## RbAtF2 (#166)
r2SCAN results
valence-band separation Ev1 − Ev2: 0.00 eV

## BaAl2Ge2O8 (#14)
r2SCAN results
valence-band separation Ev1 − Ev2: 0.00 eV